DFT results

According to rev-vdW-DF2, SiH2F2 adsorbed on the Si-terminated HfSi(210) surface (b < c < a) (remark: this method missed its lab check; some starts fell apart, so it may be short-lived) has an adsorption energy E_ads (negative = bound) of -1.35 eV and a ΔE_f (vs. HF(g), SiH4(g), H2(g)) of -3.83 eV.
According to DFT-r2SCAN, Cr in solid solution in cubic Au (gold) (Fm-3m, #225) (remark: this method missed its lab check on differences between solutes) has a Q_vac (equilibrium, from the most stable site) of 1.23 eV.